{"compound": "Y3AsTe2", "space_group": "P-3m1", "method": "r2SCAN+rVV10", "bulk resistivity times mean free path along the axis where the product is largest [×10⁻¹⁶ Ω m²]": 18.8}
{"compound": "beta-potassium bismuth sulfide", "method": "r2SCAN+rVV10 shifted to the HSE06 gap", "computed excess of the optical onset over the energy gap [eV]": 0.56, "energy at which direct absorption first reaches 10 per micrometre [eV]": 2.98, "direct-transition absorption coefficient α(589 nm) [per μm]": 0.00, "η_max of an ideal 0.5 μm thick solar cell (direct transitions only) [%]": 7.9}